First-principles data

According to DFT-HSE06, Se at the O position in monoclinic HfO2 [P2_1/c] (Wyckoff position 4e, coordinated by 3 Hf and 1 O at an average distance of 2.19 Å) has a distance from the Se atom to its nearest neighbour, O (charge +6) of 1.72 Å, a displacement of the Se atom from the lattice site (charge +6) of 1.83 Å, a distance from the Se atom to its nearest neighbour, O (charge +4) of 1.78 Å, a displacement of the Se atom from the lattice site (charge +4) of 1.85 Å, a distance from the Se atom to its nearest neighbour, O (charge +2) of 1.99 Å and a displacement of the Se atom from the lattice site (charge +2) of 1.47 Å.